We ran PET-OMat-S (machine-learned potential) on Ni2InBi3 (P42/mcm) and found that its bulk modulus B is 75 GPa.
When a neutral Mg-on-Ga antisite (site 2 of 2) in Mg3Ga2Si3N8 (P-4) (32-atom cell) is calculated with r2SCAN meta-GGA, the calculated widest band gap in the vicinity of the Fermi level is 3.750 eV and the calculated gap between the highest occupied and lowest unoccupied levels is 0.000 eV.
We ran HSE06 hybrid DFT on a (10-10)-oriented surface of W-Ni compound WNi2 (P6/mmm) (slab thickness = 10.5 Å) and found that its calculated bandgap is 0.0 eV.
When a neutral missing Mn atom (v_Mn) in Mn-Au-Al compound MnAu4Al2 (I4/mmm) (supercell of 28 atoms) is calculated with PBEsol+DMFT, the max. long-lived d moment (PM state) is 3.526 μ_B and the maximum short-time (τ = 0) d-shell moment is 3.664 μ_B.
We ran GGA-PBEsol on a Si-for-C substitution (Si_C) (next to 2 Cr, 3 Ta and 1 Ti) in Ti2CrTa3C6 (titanium chromium tantalum carbide) (P-1) (1 of 12 replaced) and found that its cell parameter a is 3.119 Å, its unit-cell edge length b is 5.360 Å, its cell length c is 8.082 Å, its ⟨d⟩ from the doped site to its 6 NNs is 2.361 Å and its volumetric strain based on volume per atom is 4.022 %.
When K4CdP2 (potassium cadmium phosphide) (R-3m) is calculated with r2SCAN meta-GGA, the C44 is 5.75 GPa, the ν (Hill average) is 0.288, the longitudinal acoustic velocity (polycrystalline average) is 3.694 km/s, the transverse acoustic velocity v_T in polycrystalline form is 2.016 km/s and the Debye temperature (elastic) is 202.6 K.
When a neutral missing Ni atom (v_Ni) (site 4 of 4) in Sc3Ni7P4 (scandium nickel phosphide) (C2/m) (pure-element reservoirs, 28-atom supercell) is calculated with r2SCAN+rVV10, the formation energy is 1.3 eV.
We ran HSE06 hybrid DFT on a (100)-cut slab of Hf-Rh-Pt-In compound HfRhPtIn (thickness ≈ 8 Å) and found that its electron work function is 4.3 eV.